DFT results

SrCu2Al3 in P6/mmm; r²SCAN; resistivity at 300 K: 10.0 μΩ cm
GaAl2As3 in C222; LDA; hole mass (harmonic mean over directions): 0.187 m_e